We ran r²SCAN on SrPdWO6 [P312] (at 600 K) and found that its lattice thermal conductivity κL in the a direction is 2.8 W m⁻¹ K⁻¹, its lattice thermal conductivity along the b axis is 2.8 W m⁻¹ K⁻¹ and its c-axis phonon thermal conductivity kph is 1.5 W m⁻¹ K⁻¹.

When CuCdF₄ [I4/mcm] (at 300 K) is calculated with r²SCAN, the lattice thermal conductivity κL in the a direction is 3.5 W m⁻¹ K⁻¹, the lattice thermal conductivity along the b axis is 3.5 W m⁻¹ K⁻¹ and the c-axis phonon thermal conductivity kph is 3.8 W m⁻¹ K⁻¹.

We ran r²SCAN on Sr₄Cu₂WMoO₁₂ [P4/m] (at 300 K) and found that its lattice thermal conductivity κL in the a direction is 2.5 W m⁻¹ K⁻¹, its lattice thermal conductivity along the b axis is 2.5 W m⁻¹ K⁻¹ and its c-axis phonon thermal conductivity kph is 1.9 W m⁻¹ K⁻¹.

We ran r2SCAN+U on MnFeP₄O₁₂ [C2/c] (at 300 K) and found that its lattice heat conductivity is 1.2 W m⁻¹ K⁻¹, its lattice contribution to thermal conductivity in the isotopically pure limit is 1.2 W m⁻¹ K⁻¹, its lattice thermal conductivity at a grain size of 100 nm is 1.1 W m⁻¹ K⁻¹, its lattice contribution to the thermal diffusivity is 0.56 mm²/s, its CV/V is 2.14 MJ/(m³ K) and its heat-capacity-weighted relative anharmonic linewidth (% of phonon frequency) is 6.0.